* tetragonal BiCu2LiS4 (No. 121), -1.5% biaxial strain parallel to (001): PBEsol V/N 20.1 Å^3/atom
* trigonal Ta2K3AsO9 (No. 164): r²SCAN V/N 11.8 Å^3/atom
* trigonal ordered In0.25Ga0.75P0.25Sb0.75 (No. 156): r2SCAN+rVV10 V/N 27.8 Å^3/atom
* hexagonal Pd2La2GeAs (No. 187): BEEF-vdW V/N 23.3 Å^3/atom